DFT results

Crystal  Space group  Case  Functional  Remark  Result
Au2Zn3  Fdd2, orthorhombic  -  AM05  -  electronic density of states near the Fermi level (within about 0.2 eV) 0.244 states/eV per atom
SrAg2GeSi  I4mm, tetragonal  (100) surface plane, 8.7 Å thick layer  HSE06  -  electronic density of states near the Fermi level (within about 0.2 eV) 0.246 states/eV per atom
BaPd2Ga  P63/mmc  (10-10) surface, 3.8 Å film  mBEEF  -  electronic density of states near the Fermi level (within about 0.2 eV) 0.557 states/eV per atom
Cr2InCl6  P-31m, trigonal  (10-11) surface plane, 12.7 Å thick layer  r2SCAN  -  electronic density of states near the Fermi level (within about 0.2 eV) 0.200 states/eV per atom; spin polarization P close to the Fermi level 100 %; maximum site-projected spin moment 3.522 μ_B
La2NiCuGe2  P-6m2, hexagonal  (11-20) surface plane, 6.2 Å thick layer  HSE06  -  electronic density of states near the Fermi level (within about 0.2 eV) 0.524 states/eV per atom
Ti3MoRu2  P4/mmm  (101) surface, 11.6 Å film  r2SCAN+SOC  -  electronic density of states near the Fermi level (within about 0.2 eV) 0.606 states/eV per atom
MgYTl  P-62m, hexagonal  (10-10) surface plane, 12.9 Å thick layer  r2SCAN  -  electronic density of states near the Fermi level (within about 0.2 eV) 0.581 states/eV per atom
TiCoNi2Si2  P21/m, monoclinic  (001) surface plane, 13.9 Å thick layer  PBEsol  -  electronic density of states near the Fermi level (within about 0.2 eV) 0.684 states/eV per atom
Pd5Ag  Cmmm, orthorhombic  (010) surface plane, 17.6 Å thick layer  r2SCAN+D3(BJ)-ATM+SOC  doubtful  electronic density of states near the Fermi level (within about 0.2 eV) 1.345 states/eV per atom
BaIrGe  P213, cubic  (001) surface plane, 6.7 Å thick layer  r2SCAN+D3(BJ)-ATM  -  electronic density of states near the Fermi level (within about 0.2 eV) 0.422 states/eV per atom
BaRhPtIn2  P4/nmm, tetragonal  -  HSE06  -  electronic density of states near the Fermi level (within about 0.2 eV) 0.383 states/eV per atom
TiNbSi  P-62m, hexagonal  (10-10) surface plane, 5.9 Å thick layer  HISS+SOC  -  electronic density of states near the Fermi level (within about 0.2 eV) 0.755 states/eV per atom
Ni2SeTe2  P-1, triclinic  (100) surface plane, 10.9 Å thick layer  r2SCAN  -  electronic density of states near the Fermi level (within about 0.2 eV) 0.579 states/eV per atom
Bi3Se3O  P63/m, hexagonal  (0001) surface plane, 9.0 Å thick layer  PBEsol  -  electronic density of states near the Fermi level (within about 0.2 eV) 0.250 states/eV per atom
Ca2PdIn  P4/mmm, tetragonal  (110) surface plane, 5.0 Å thick layer  PBEsol  -  electronic density of states near the Fermi level (within about 0.2 eV) 0.490 states/eV per atom
ZrCuSn  P-6m2, hexagonal  -  SCAN+rVV10  -  electronic density of states near the Fermi level (within about 0.2 eV) 0.425 states/eV per atom
TiCu3Al2  P63/mmc, hexagonal  (10-10) surface plane, 10.6 Å thick layer  r2SCAN+rVV10  -  electronic density of states near the Fermi level (within about 0.2 eV) 0.570 states/eV per atom
CuZnTe2  P3m1, trigonal  (11-20) surface plane, 8.3 Å thick layer  PBEsol  -  electronic density of states near the Fermi level (within about 0.2 eV) 0.466 states/eV per atom
IrAg2CuAl4  P3m1, trigonal  -  r2SCAN-L  -  electronic density of states near the Fermi level (within about 0.2 eV) 0.237 states/eV per atom
Nb4VIr5  P4/mmm  (110) surface, 6.0 Å film  HSE12  -  electronic density of states near the Fermi level (within about 0.2 eV) 0.574 states/eV per atom
V4NiGa  Cmmm, orthorhombic  (010) surface plane, 12.4 Å thick layer  HSE06  -  electronic density of states near the Fermi level (within about 0.2 eV) 0.706 states/eV per atom
CaAuZn3  -  (100) film, about 8 Å thick  vdW-DF2  doubtful  electronic density of states near the Fermi level (within about 0.2 eV) 0.522 states/eV per atom
CrRh5  Cmmm  (010) surface, 11.2 Å film  PBEsol  -  electronic density of states near the Fermi level (within about 0.2 eV) 1.190 states/eV per atom; spin polarization P close to the Fermi level 17.12 %; maximum site-projected spin moment 1.087 μ_B
BaVS3  C2221, orthorhombic  -  r2SCAN  -  electronic density of states near the Fermi level (within about 0.2 eV) 0.337 states/eV per atom; spin polarization P close to the Fermi level 78.72 %; maximum site-projected spin moment 1.025 μ_B